Relaxed structures from a DFT study of these cases:
- MoCl5 adsorbed on a full inhibitor layer of (3-aminopropyl)triethoxysilane (bound by APTES → SiC7H18NO2* + C2H5O*; 1.3 per nm²) on bare W(110)
- the reaction MoCl5 → MoCl4* + Cl* at a full inhibitor layer of (3-aminopropyl)triethoxysilane (bound by APTES → SiC7H18NO2* + C2H5O*; 1.3 per nm²) on bare W(110)
- MoCl5 adsorbed on a full inhibitor layer of (3-aminopropyl)triethoxysilane (bound by APTES → SiC7H18NO2* + C2H5O*; 1.3 per nm²), less one molecule per cell, on bare W(110)
- the reaction MoCl5 → MoCl4* + Cl* at a full inhibitor layer of (3-aminopropyl)triethoxysilane (bound by APTES → SiC7H18NO2* + C2H5O*; 1.3 per nm²), less one molecule per cell, on bare W(110)

They can include metastable forms and reference structures, such as a clean host or a free molecule. Learned potentials proposed many of the starting structures, and made any amorphous part.

A slab (C18Cl5H46MoN2O6Si2W84, net moment 2 μB), relaxed in r2SCAN+rVV10 with the first 42 atoms held:
164
Lattice="12.9382 0 0 -5.9863 11.47 0 0 0 27.5" pbc="T T F"
W 3.862 0.273 6
W 11.586 0.819 6
W 6.373 1.365 6
W 1.159 1.912 6
W 8.883 2.458 6
W 3.669 3.004 6
W -1.545 3.55 6
W 6.179 4.096 6
W 0.965 4.643 6
W 8.69 5.189 6
W 3.476 5.735 6
W -1.738 6.281 6
W 5.986 6.827 6
W 0.772 7.374 6
W 8.497 7.92 6
W 3.283 8.466 6
W -1.931 9.012 6
W 5.793 9.558 6
W 0.579 10.104 6
W -4.635 10.651 6
W 3.09 11.197 6
W 0 0 8.235
W 7.724 0.546 8.235
W 2.51 1.092 8.235
W 10.235 1.639 8.235
W 5.021 2.185 8.235
W -0.193 2.731 8.235
W 7.531 3.277 8.235
W 2.317 3.823 8.235
W 10.042 4.37 8.235
W 4.828 4.916 8.235
W -0.386 5.462 8.235
W 7.338 6.008 8.235
W 2.124 6.554 8.235
W -3.09 7.101 8.235
W 4.635 7.647 8.235
W -0.579 8.193 8.235
W 7.145 8.739 8.235
W 1.931 9.285 8.235
W -3.283 9.832 8.235
W 4.441 10.378 8.235
W -0.772 10.924 8.235
W -1.542 3.553 10.443
W 3.862 0.275 10.463
W 11.569 0.825 10.467
W 6.373 1.367 10.458
W 1.162 1.917 10.478
W 8.879 2.463 10.47
W 3.676 3.015 10.484
W 6.191 4.091 10.479
W 0.963 4.626 10.484
W 8.696 5.208 10.485
W 3.469 5.729 10.461
W -1.734 6.287 10.487
W 5.994 6.848 10.474
W 0.784 7.37 10.456
W 8.497 7.928 10.493
W 3.293 8.483 10.473
W -1.931 8.995 10.483
W 5.799 9.567 10.487
W 0.573 10.089 10.471
W -4.637 10.64 10.453
W 3.083 11.195 10.463
W 12.906 0.004 12.623
W 7.727 0.545 12.62
W 2.507 1.105 12.585
W 10.21 1.629 12.58
W 7.519 3.222 12.629
W 10.061 4.402 12.642
W -0.385 5.43 12.579
W 2.126 6.566 12.598
W 4.639 7.607 12.586
W 1.907 9.265 12.611
W -0.748 10.921 12.576
W 5.057 2.204 12.722
W -0.22 2.712 12.725
W 2.302 3.844 12.742
W 4.842 4.914 12.656
W 7.391 6.035 12.666
W -3.026 7.117 12.719
W -0.576 8.194 12.715
W 7.156 8.704 12.749
W -3.295 9.888 12.672
W 4.41 10.373 12.76
O 8.319 4.537 14.063
O -1.775 7.656 14.406
H 5.281 1.37 14.635
H 2.564 1.086 14.713
Si 4.213 3.744 14.842
N -3.093 10.009 14.918
O 4.615 10.194 14.926
Si 6.29 10.576 14.858
N -0.192 2.566 14.987
O 2.474 3.817 15.022
O 7.005 9.021 15.012
H 10.879 1.614 15.087
H -2.703 9.075 15.089
H -1.2 10.854 15.06
H 0.591 1.943 15.165
H -1.135 5.833 15.156
H 2.021 9.216 15.198
C 4.528 1.912 15.292
H 0.107 3.477 15.313
H 0.998 5.189 15.377
H -4.008 10.022 15.361
C 3.358 0.962 15.496
C 8.241 4.516 15.516
C -1.382 6.848 15.526
H 6.256 7.172 15.526
H 8.917 2.474 15.628
H 0.665 7.467 15.628
C -2.179 10.977 15.559
C 11.565 2.135 15.772
H 7.176 2.663 15.786
H 7.359 5.102 15.787
C 1.91 4.845 15.877
H 9.139 5.025 15.875
H 2.593 5.701 15.898
H 3.133 11.267 15.884
C 8.137 3.109 16.046
C 6.656 8.055 16.036
H 3.27 8.211 15.964
C 2.726 9.157 16.039
C 3.669 10.322 16.02
H 11.046 3.033 16.113
O 4.842 4.678 16.052
H 5.131 1.936 16.211
H -2.253 6.746 16.184
H 8.674 7.383 16.192
C -0.23 7.489 16.251
H 2.835 1.226 16.422
H 0.802 0.136 16.515
H -0.457 8.53 16.488
C 6.676 11.401 16.532
H -2.025 10.704 16.605
H 5.855 8.476 16.652
C 11.904 1.213 16.933
C 7.884 7.746 16.853
H 4.247 10.37 16.945
H 2.143 9.171 16.962
H 8.23 3.111 17.135
H -0.032 6.987 17.199
H 0.864 3.548 17.272
C 1.641 4.315 17.268
H 6.56 10.66 17.331
H 10.958 0.949 17.411
C 5.084 4.365 17.432
H 8.25 8.63 17.38
H 6.137 4.089 17.542
Cl 6.724 0.157 17.564
H 7.675 6.974 17.597
H -0.459 1.755 17.69
H 4.5 3.494 17.745
H 2.532 3.873 17.711
H 1.313 5.131 17.916
H 5.392 6.42 17.998
H 3.728 5.87 18.199
C 4.773 5.57 18.29
Cl -2.176 9.146 18.792
Cl 3.83 0.974 18.903
Mo -0.529 10.675 19.227
H 4.972 5.344 19.339
Cl 1.064 8.919 19.404
Cl -0.2 11.327 21.345

A slab (C18H46N2O6Si2W84), relaxed in r2SCAN+rVV10 with the first 42 atoms held:
158
Lattice="12.9382 0 0 -5.9863 11.47 0 0 0 27.5" pbc="T T F"
W 3.862 0.273 6
W 11.586 0.819 6
W 6.373 1.365 6
W 1.159 1.912 6
W 8.883 2.458 6
W 3.669 3.004 6
W -1.545 3.55 6
W 6.179 4.096 6
W 0.965 4.643 6
W 8.69 5.189 6
W 3.476 5.735 6
W -1.738 6.281 6
W 5.986 6.827 6
W 0.772 7.374 6
W 8.497 7.92 6
W 3.283 8.466 6
W -1.931 9.012 6
W 5.793 9.558 6
W 0.579 10.104 6
W -4.635 10.651 6
W 3.09 11.197 6
W 0 0 8.235
W 7.724 0.546 8.235
W 2.51 1.092 8.235
W 10.235 1.639 8.235
W 5.021 2.185 8.235
W -0.193 2.731 8.235
W 7.531 3.277 8.235
W 2.317 3.823 8.235
W 10.042 4.37 8.235
W 4.828 4.916 8.235
W -0.386 5.462 8.235
W 7.338 6.008 8.235
W 2.124 6.554 8.235
W -3.09 7.101 8.235
W 4.635 7.647 8.235
W -0.579 8.193 8.235
W 7.145 8.739 8.235
W 1.931 9.285 8.235
W -3.283 9.832 8.235
W 4.441 10.378 8.235
W -0.772 10.924 8.235
W -1.541 3.554 10.443
W 3.858 0.275 10.458
W 11.569 0.825 10.466
W 6.374 1.367 10.457
W 1.16 1.915 10.477
W 8.881 2.463 10.469
W 3.676 3.017 10.483
W 6.192 4.092 10.479
W 0.965 4.627 10.485
W 8.697 5.208 10.485
W 3.471 5.73 10.463
W -1.734 6.289 10.488
W 5.994 6.844 10.476
W 0.784 7.371 10.459
W 8.495 7.93 10.499
W 3.294 8.48 10.471
W -1.932 8.997 10.484
W 5.798 9.566 10.492
W 0.572 10.089 10.467
W -4.637 10.639 10.453
W 3.083 11.193 10.464
W 12.904 0.008 12.633
W 7.73 0.543 12.622
W 2.503 1.109 12.576
W 10.213 1.63 12.578
W 7.52 3.221 12.625
W 10.062 4.401 12.645
W -0.383 5.436 12.578
W 2.127 6.571 12.605
W 4.638 7.606 12.594
W 1.898 9.268 12.608
W -0.742 10.915 12.569
W 5.057 2.191 12.71
W -0.218 2.715 12.722
W 2.308 3.838 12.733
W 4.842 4.913 12.675
W 7.391 6.033 12.671
W -3.025 7.117 12.718
W -0.578 8.2 12.724
W 7.156 8.707 12.742
W -3.285 9.901 12.683
W 4.407 10.364 12.753
O 8.314 4.528 14.078
O -1.796 7.657 14.443
H 5.219 1.319 14.611
H 2.586 1.068 14.818
Si 4.226 3.729 14.839
Si 6.28 10.599 14.854
N -0.148 2.583 14.99
N -3.093 10.009 14.957
O 4.608 10.17 14.973
H 10.918 1.667 15.134
H 0.615 1.924 15.115
O 2.488 3.825 15.077
H -1.028 5.852 15.108
H -2.695 9.067 15.074
O 7.014 9.054 15.056
H -1.211 10.819 15.222
C 4.544 1.888 15.328
H 0.201 3.48 15.301
H 1.072 5.279 15.338
H 2.071 9.216 15.296
H -4.028 9.988 15.356
C 8.204 4.5 15.518
C -1.412 6.808 15.516
C 3.368 0.955 15.603
H 9.013 2.511 15.633
H 6.249 7.212 15.554
C -2.205 10.949 15.675
H 3.142 11.395 15.739
C 11.623 2.185 15.799
H 7.264 2.577 15.764
H 7.281 5.028 15.775
H 0.529 7.665 15.804
C 1.963 4.915 15.862
H 9.061 5.06 15.903
H 2.681 5.743 15.86
C 8.187 3.087 16.048
C 3.666 10.47 16.013
H 11.125 3.096 16.138
O 4.847 4.615 16.123
H -2.31 6.557 16.096
C 6.667 8.088 16.064
H 5.217 1.912 16.196
H 8.679 7.396 16.152
C 2.691 9.337 16.192
C -0.383 7.496 16.381
H 3.21 8.392 16.374
H 0.807 0.112 16.506
H 2.851 1.26 16.522
C 6.674 11.421 16.548
H -0.755 8.465 16.724
H 5.884 8.506 16.707
H -2.112 10.642 16.726
C 7.912 7.744 16.847
H 4.229 10.636 16.936
C 11.97 1.267 16.962
H 2.027 9.553 17.033
H 8.273 3.098 17.139
H 0.826 3.736 17.29
C 1.642 4.461 17.272
H -0.15 6.889 17.258
H 6.536 10.68 17.347
H 8.295 8.616 17.383
H 11.032 1.047 17.478
C 5.082 4.225 17.462
H 6.106 3.843 17.557
H 7.717 6.95 17.573
H -0.345 1.804 17.688
H 2.506 3.997 17.745
H 4.415 3.405 17.765
H 1.346 5.317 17.882
H 5.574 6.224 18.077
H 3.878 5.805 18.311
C 4.897 5.421 18.374
H 5.106 5.154 19.412

A slab (C18Cl5H46MoN2O6Si2W84), relaxed in r2SCAN+rVV10 with the first 42 atoms held:
164
Lattice="12.9382 0 0 -5.9863 11.47 0 0 0 27.5" pbc="T T F"
W 3.862 0.273 6
W 11.586 0.819 6
W 6.373 1.365 6
W 1.159 1.912 6
W 8.883 2.458 6
W 3.669 3.004 6
W -1.545 3.55 6
W 6.179 4.096 6
W 0.965 4.643 6
W 8.69 5.189 6
W 3.476 5.735 6
W -1.738 6.281 6
W 5.986 6.827 6
W 0.772 7.374 6
W 8.497 7.92 6
W 3.283 8.466 6
W -1.931 9.012 6
W 5.793 9.558 6
W 0.579 10.104 6
W -4.635 10.651 6
W 3.09 11.197 6
W 0 0 8.235
W 7.724 0.546 8.235
W 2.51 1.092 8.235
W 10.235 1.639 8.235
W 5.021 2.185 8.235
W -0.193 2.731 8.235
W 7.531 3.277 8.235
W 2.317 3.823 8.235
W 10.042 4.37 8.235
W 4.828 4.916 8.235
W -0.386 5.462 8.235
W 7.338 6.008 8.235
W 2.124 6.554 8.235
W -3.09 7.101 8.235
W 4.635 7.647 8.235
W -0.579 8.193 8.235
W 7.145 8.739 8.235
W 1.931 9.285 8.235
W -3.283 9.832 8.235
W 4.441 10.378 8.235
W -0.772 10.924 8.235
W 6.361 1.363 10.439
W 3.853 0.275 10.455
W 11.588 0.821 10.475
W 1.165 1.922 10.464
W 8.89 2.464 10.458
W 3.679 3.015 10.492
W -1.525 3.578 10.46
W 6.19 4.073 10.482
W 0.984 4.639 10.505
W 8.707 5.227 10.499
W 3.492 5.726 10.469
W -1.738 6.295 10.491
W 5.989 6.828 10.476
W 0.759 7.355 10.469
W 8.492 7.926 10.49
W 3.29 8.472 10.489
W -1.979 8.996 10.458
W 5.801 9.555 10.46
W 0.572 10.102 10.461
W -4.658 10.643 10.47
W 3.078 11.201 10.452
W 7.783 0.573 12.602
W 2.484 1.096 12.562
W 10.267 1.679 12.57
W 7.524 3.189 12.61
W 10.053 4.397 12.619
W 7.369 6.007 12.633
W 4.684 7.674 12.608
W -0.648 8.201 12.635
W 1.938 9.211 12.611
W -0.731 10.922 12.576
W 6.921 11.461 12.6
W 5.044 2.173 12.724
W -0.188 2.706 12.686
W 2.287 3.794 12.7
W 4.821 4.867 12.717
W -0.379 5.473 12.744
W 2.123 6.571 12.735
W 7.13 8.696 12.727
W -3.325 9.869 12.674
W 4.49 10.369 12.784
W -3.086 7.139 12.989
O 8.337 4.485 14.031
H 4.928 0.907 14.443
Cl 2.615 10.718 14.484
Cl 3.98 6.477 14.573
Mo 0.536 7.333 14.642
H 2.372 1.082 14.752
Cl -0.262 9.711 14.817
N -0.168 2.411 14.904
Si 4.345 3.456 14.906
O -3.116 7.003 14.916
H 10.858 1.55 14.968
O 6.926 8.803 15.002
N -3.267 9.984 14.957
H 0.572 1.739 15.064
H -2.642 9.199 15.079
H -4.207 9.626 15.141
Si 5.639 9.99 15.06
C 4.447 1.562 15.235
Cl -0.584 5.277 15.214
H 0.186 3.297 15.263
O 2.718 3.752 15.321
H 8.934 2.229 15.479
C 8.376 4.318 15.473
H 7.764 7.037 15.521
H 0.545 0.022 15.625
C 3.095 0.959 15.595
H 7.204 2.517 15.632
C 11.573 2.017 15.666
H 9.343 4.704 15.778
H 6.012 7.111 15.788
C 8.189 2.89 15.916
H 7.58 4.945 15.878
C 6.95 7.655 15.893
H 1.795 5.441 16.037
C -2.914 10.97 16.021
H 5.167 1.425 16.051
H 11.105 2.92 16.063
O 5.257 4.108 16.146
O 4.527 9.332 16.112
C -2.654 7.333 16.215
H -1.595 7.615 16.156
C 6.588 11.227 16.18
H 2.643 1.564 16.384
C 2.381 4.618 16.429
H -1.939 10.692 16.423
H -3.197 8.218 16.556
C 11.913 1.012 16.748
H 3.293 5.055 16.833
H -3.638 10.848 16.832
H 8.282 2.854 17.007
Cl 0.974 7.652 17.041
H 6.954 10.616 17.012
H 0.643 3.551 17.192
H -2.22 5.406 17.155
H 2.096 10.013 17.192
H 3.113 11.466 17.189
H 10.996 0.757 17.282
C -2.809 6.305 17.321
C 7.172 8.037 17.341
H -0.364 1.489 17.484
C 5.263 3.612 17.48
C 1.612 3.919 17.528
H 9.089 6.03 17.49
H 8.058 8.66 17.475
C 4.195 9.599 17.466
H 5.932 2.746 17.55
C 2.972 10.48 17.637
H 4.264 3.268 17.774
H 6.317 8.554 17.764
H 7.319 7.128 17.925
H 3.997 8.629 17.938
H 2.165 3.083 17.964
H 5.045 10.055 17.991
H 6.763 4.981 18.178
H -2.434 6.777 18.233
H 1.421 4.651 18.317
H 5.108 5.59 18.328
C 5.736 4.7 18.417
H 2.783 10.612 18.706
H 5.708 4.355 19.453

A slab (C9Cl5H23MoNO3SiW84, net moment 0.7 μB), relaxed in r2SCAN+rVV10 with the first 42 atoms held:
127
Lattice="12.9382 0 0 -5.9863 11.47 0 0 0 25" pbc="T T F"
W 3.862 0.273 6
W 11.586 0.819 6
W 6.373 1.365 6
W 1.159 1.912 6
W 8.883 2.458 6
W 3.669 3.004 6
W -1.545 3.55 6
W 6.179 4.096 6
W 0.965 4.643 6
W 8.69 5.189 6
W 3.476 5.735 6
W -1.738 6.281 6
W 5.986 6.827 6
W 0.772 7.374 6
W 8.497 7.92 6
W 3.283 8.466 6
W -1.931 9.012 6
W 5.793 9.558 6
W 0.579 10.104 6
W -4.635 10.651 6
W 3.09 11.197 6
W 0 0 8.235
W 7.724 0.546 8.235
W 2.51 1.092 8.235
W 10.235 1.639 8.235
W 5.021 2.185 8.235
W -0.193 2.731 8.235
W 7.531 3.277 8.235
W 2.317 3.823 8.235
W 10.042 4.37 8.235
W 4.828 4.916 8.235
W -0.386 5.462 8.235
W 7.338 6.008 8.235
W 2.124 6.554 8.235
W -3.09 7.101 8.235
W 4.635 7.647 8.235
W -0.579 8.193 8.235
W 7.145 8.739 8.235
W 1.931 9.285 8.235
W -3.283 9.832 8.235
W 4.441 10.378 8.235
W -0.772 10.924 8.235
W 0.801 7.353 10.437
W 3.845 0.268 10.465
W 11.569 0.836 10.48
W 6.368 1.362 10.452
W 1.15 1.901 10.478
W 8.878 2.473 10.472
W 3.664 2.99 10.482
W -1.546 3.557 10.466
W 6.182 4.104 10.477
W 0.957 4.614 10.469
W 8.7 5.217 10.508
W 3.481 5.725 10.47
W -1.733 6.293 10.479
W 5.999 6.851 10.476
W 8.51 7.935 10.5
W 3.302 8.479 10.477
W -1.929 9.008 10.46
W 5.793 9.571 10.479
W 0.587 10.087 10.459
W -4.647 10.644 10.459
W 3.079 11.194 10.473
W 12.88 0.028 12.63
W 7.731 0.562 12.613
W 10.212 1.662 12.59
W 5.026 2.216 12.63
W 7.482 3.229 12.635
W 2.319 3.801 12.631
W 4.824 4.904 12.638
W -0.399 5.453 12.575
W 2.144 6.498 12.593
W 4.647 7.608 12.586
W -0.521 8.171 12.646
W 1.958 9.284 12.632
W -0.749 10.937 12.621
W 2.51 1.113 12.661
W 10.036 4.418 12.657
W 7.361 6.037 12.667
W 7.139 8.709 12.733
W -3.293 9.864 12.673
W -0.226 2.733 12.772
W -2.992 7.217 12.815
W 4.403 10.365 12.767
O 8.255 4.545 14.082
Cl 0.777 8.355 14.828
Mo -1.615 9.304 14.84
O 7.004 8.909 14.94
O 4.67 10.227 14.942
Si 6.362 10.508 14.895
Cl -3.472 10.911 14.923
N -0.303 3.209 15.039
H -0.887 4.045 15.047
Cl -0.357 11.436 14.995
Cl -2.899 7.217 15.266
H 0.619 3.508 15.351
H 7.188 6.949 15.38
H 11.309 1.656 15.469
C 8.002 4.438 15.515
H 7.659 2.311 15.618
H 6.94 4.669 15.649
H 2.355 11.277 15.638
H 5.589 7.605 15.712
H 3.276 8.924 15.68
H 1.087 1.355 15.776
H 9.353 2.788 15.799
C 6.664 7.805 15.807
C -0.85 2.214 15.998
C 8.326 3.066 16.042
H 8.608 5.208 15.994
C 3.834 9.79 16.041
C 0.255 1.284 16.482
C 2.923 10.9 16.49
C 6.762 11.297 16.581
H -1.323 2.732 16.839
H 4.495 9.461 16.847
H 9.476 0.255 16.926
H -5.381 10.71 17.043
H 8.21 3.064 17.129
C 7.094 8.026 17.236
H 2.21 10.527 17.229
H 5.888 11.22 17.24
H 8.15 8.3 17.284
Cl -1.491 9.344 17.264
H 0.637 1.633 17.446
H 6.505 8.794 17.739
H 6.957 7.092 17.787

A slab (C9Cl5H23MoNO3SiW84, net moment 0.8 μB), relaxed in r2SCAN+rVV10 with the first 42 atoms held:
127
Lattice="12.9382 0 0 -5.9863 11.47 0 0 0 25" pbc="T T F"
W 3.862 0.273 6
W 11.586 0.819 6
W 6.373 1.365 6
W 1.159 1.912 6
W 8.883 2.458 6
W 3.669 3.004 6
W -1.545 3.55 6
W 6.179 4.096 6
W 0.965 4.643 6
W 8.69 5.189 6
W 3.476 5.735 6
W -1.738 6.281 6
W 5.986 6.827 6
W 0.772 7.374 6
W 8.497 7.92 6
W 3.283 8.466 6
W -1.931 9.012 6
W 5.793 9.558 6
W 0.579 10.104 6
W -4.635 10.651 6
W 3.09 11.197 6
W 0 0 8.235
W 7.724 0.546 8.235
W 2.51 1.092 8.235
W 10.235 1.639 8.235
W 5.021 2.185 8.235
W -0.193 2.731 8.235
W 7.531 3.277 8.235
W 2.317 3.823 8.235
W 10.042 4.37 8.235
W 4.828 4.916 8.235
W -0.386 5.462 8.235
W 7.338 6.008 8.235
W 2.124 6.554 8.235
W -3.09 7.101 8.235
W 4.635 7.647 8.235
W -0.579 8.193 8.235
W 7.145 8.739 8.235
W 1.931 9.285 8.235
W -3.283 9.832 8.235
W 4.441 10.378 8.235
W -0.772 10.924 8.235
W 8.492 7.932 10.45
W 3.863 0.265 10.463
W 11.576 0.833 10.485
W 6.378 1.369 10.477
W 1.159 1.901 10.478
W 8.894 2.479 10.474
W 3.686 2.992 10.477
W -1.535 3.564 10.487
W 6.185 4.091 10.485
W 0.979 4.611 10.47
W 8.705 5.204 10.483
W 3.472 5.734 10.455
W -1.739 6.279 10.486
W 5.985 6.838 10.453
W 0.768 7.356 10.471
W 3.288 8.481 10.467
W -1.939 8.993 10.481
W 5.789 9.581 10.476
W 0.572 10.093 10.467
W -4.635 10.642 10.467
W 3.084 11.202 10.461
W 7.709 0.541 12.619
W 2.512 1.116 12.641
W 10.205 1.651 12.584
W 2.305 3.785 12.623
W 4.873 4.927 12.644
W 7.346 6.053 12.57
W 2.187 6.595 12.61
W 4.627 7.594 12.572
W 1.923 9.289 12.597
W -3.283 9.877 12.596
W -0.76 10.947 12.622
W 4.991 2.119 12.662
W 7.536 3.294 12.665
W -0.386 5.451 12.669
W -3.134 7.156 12.727
W -0.581 8.178 12.734
W 7.117 8.728 12.677
W 4.401 10.386 12.749
W 6.957 11.446 12.688
W -0.227 2.667 12.777
W 10.029 4.422 12.785
O 5.775 3.478 14.063
Cl 1.525 5.329 14.592
Mo -1.492 6.238 14.915
O 6.855 8.67 14.9
O 4.634 10.181 14.923
Si 6.351 10.315 14.875
N -0.213 2.867 15.043
Cl -3.421 7.568 15.149
H -0.741 3.717 15.228
Cl 9.894 4.308 15.245
Cl -0.235 8.31 15.18
H 0.743 3.091 15.303
H 6.797 6.675 15.257
H 5.236 7.481 15.418
H 11.439 1.289 15.503
C 5.703 3.52 15.514
H 2.352 11.468 15.473
H 3.045 9.066 15.569
H 1.227 0.976 15.675
C 6.309 7.573 15.653
H 6.041 1.416 15.82
H 7.514 2.406 15.83
H 4.64 3.498 15.769
H 6.126 4.485 15.809
C -0.701 1.849 15.999
C 3.683 9.864 15.966
C 6.463 2.374 16.129
C 0.437 0.935 16.436
C 2.874 11.075 16.35
C 6.923 10.962 16.558
H 9.491 0.396 16.763
H 4.241 9.469 16.818
H -1.145 2.363 16.858
H -5.197 10.319 16.894
Cl -0.725 5.625 17.106
C 6.563 7.69 17.136
H 2.126 10.794 17.095
H 6.412 2.45 17.217
H 7.63 7.778 17.339
H 6.122 10.879 17.303
H 0.872 1.3 17.371
H 6.194 6.786 17.624
H 6.05 8.542 17.583

A slab (C9Cl5H23MoNO3SiW84), relaxed in r2SCAN+rVV10 with the first 42 atoms held:
127
Lattice="12.9382 0 0 -5.9863 11.47 0 0 0 25" pbc="T T F"
W 3.862 0.273 6
W 11.586 0.819 6
W 6.373 1.365 6
W 1.159 1.912 6
W 8.883 2.458 6
W 3.669 3.004 6
W -1.545 3.55 6
W 6.179 4.096 6
W 0.965 4.643 6
W 8.69 5.189 6
W 3.476 5.735 6
W -1.738 6.281 6
W 5.986 6.827 6
W 0.772 7.374 6
W 8.497 7.92 6
W 3.283 8.466 6
W -1.931 9.012 6
W 5.793 9.558 6
W 0.579 10.104 6
W -4.635 10.651 6
W 3.09 11.197 6
W 0 0 8.235
W 7.724 0.546 8.235
W 2.51 1.092 8.235
W 10.235 1.639 8.235
W 5.021 2.185 8.235
W -0.193 2.731 8.235
W 7.531 3.277 8.235
W 2.317 3.823 8.235
W 10.042 4.37 8.235
W 4.828 4.916 8.235
W -0.386 5.462 8.235
W 7.338 6.008 8.235
W 2.124 6.554 8.235
W -3.09 7.101 8.235
W 4.635 7.647 8.235
W -0.579 8.193 8.235
W 7.145 8.739 8.235
W 1.931 9.285 8.235
W -3.283 9.832 8.235
W 4.441 10.378 8.235
W -0.772 10.924 8.235
W 0.803 7.349 10.449
W -4.653 10.656 10.44
W 3.855 0.279 10.48
W 11.569 0.841 10.475
W 6.368 1.36 10.463
W 1.149 1.908 10.474
W 8.884 2.472 10.476
W 3.663 2.995 10.467
W -1.54 3.56 10.471
W 6.177 4.096 10.476
W 0.97 4.624 10.47
W 8.697 5.206 10.51
W 3.487 5.719 10.458
W -1.733 6.277 10.479
W 5.993 6.851 10.471
W 8.497 7.933 10.49
W 3.293 8.474 10.482
W -1.939 8.996 10.462
W 5.792 9.571 10.474
W 0.586 10.097 10.481
W 3.092 11.196 10.463
W 12.901 0.022 12.624
W 7.725 0.582 12.644
W 10.214 1.68 12.592
W 7.496 3.258 12.619
W 2.324 3.805 12.6
W 4.814 4.902 12.621
W -0.418 5.465 12.586
W 4.654 7.625 12.574
W 1.998 9.304 12.626
W -3.346 9.872 12.623
W -0.772 10.851 12.639
W 2.526 1.116 12.67
W 5.048 2.211 12.673
W 10.011 4.355 12.743
W 7.354 6.036 12.662
W 2.119 6.513 12.661
W -0.521 8.215 12.673
W 7.125 8.7 12.734
W 4.417 10.361 12.746
W -0.202 2.707 12.763
W -3.002 7.223 12.778
O 8.198 4.558 14.09
Cl 5.986 0.741 14.597
Cl 1.294 7.93 14.613
Mo -2.118 8.907 14.586
Cl -1.974 5.621 14.675
O 6.983 8.877 14.949
Si 6.409 10.502 14.888
Cl -3.144 11.201 14.867
N -0.077 3.09 15.028
O 4.705 10.317 14.962
H 0.913 3.179 15.245
H -0.465 4.019 15.159
H 7.065 6.904 15.336
H 11.449 1.613 15.494
C 8.004 4.497 15.53
H 5.483 7.612 15.618
H 2.265 11.11 15.644
H 8.014 2.347 15.704
H 6.925 4.593 15.691
H 3.426 8.889 15.694
C 6.559 7.77 15.768
H 1.249 1.288 15.943
H 9.6 3.106 15.891
H 8.513 5.369 15.948
C -0.694 2.158 16.011
C 3.906 9.802 16.049
C 8.537 3.215 16.11
C 2.894 10.826 16.488
C 0.36 1.206 16.57
C 6.881 11.214 16.59
H -1.16 2.742 16.811
H 9.372 0.253 16.872
Cl -2.258 8.367 16.886
H 4.58 9.538 16.867
H -5.241 10.603 16.982
H 8.401 3.232 17.194
C 6.932 7.921 17.222
H 8.002 8.103 17.327
H 2.254 10.411 17.27
H 6.033 11.087 17.275
H 0.66 1.528 17.571
H 6.686 6.989 17.737
H 6.388 8.725 17.718
